Calculated properties

SCAN predicts that ordered Ga0.5Al0.5As (C2/m) (same cell size and shape as GaAlP2) has a calculated energy gap of 0.29 eV.

HISS predicts that BaHfAs2O8 (C2/m) has a calculated energy gap of 7.14 eV.